First-principles data

optB88-vdW gives trigonal Pt2HfSe4Te2 (P-3m1) (at the lattice parameters of TiPt2Se4Te2) a calculated band gap of 0.00 eV.